MnGe3SSe3 (Pm) / DFT-PBEsol / magnetic moment per atom: 0.62 μB/atom
Al2O6SiSn (R3, rhombohedral) / DFT-PBEsol / formation energy from the elements: -2.43 eV per atom
ErCo4Ge2 (P42/mnm) / DFT-PBE / volume per atom: 13.8 Å^3/atom
BaO6SrTi2 (Amm2, orthorhombic), at 2 GPa / rigid-ion Morse (force field) (remark: doubtful) / volume per atom: 12.3 Å^3/atom
anatase HfO2 / DFT (LDA) / energy difference ΔE with respect to the Pca21 phase: 75.71 meV/atom
GeO8Si2Zr (C2, monoclinic), -3% (100) biaxial strain / HSE06@PBE / computed bandgap energy: 6.30 eV
SSe7Sn4 (Pm, monoclinic) / PBE+D3(BJ) / formation energy from the elements: -0.23 eV per atom
GeO8Si3 (C2/m, monoclinic), uniaxially strained by +2% along [001], zero transverse strain / HSE06@PBE / computed bandgap energy: 5.98 eV
HfO6SnTe2Zr2 (Fmm2, orthorhombic) / SevenNet-0 (machine-learned potential) / formation energy from the elements: -2.34 eV per atom
Co5Hf18SiSn3 (Pm, monoclinic) / DFT-PBE / formation energy from the elements: -0.36 eV per atom
CoCu (P63/mmc, hexagonal) / DFT-PBEsol / magnetic moment per atom: 0.77 μB/atom
Re3Ru5 (Pmm2, orthorhombic) / MACE-MPA-0 (machine-learned potential) / volume per atom: 14.3 Å^3/atom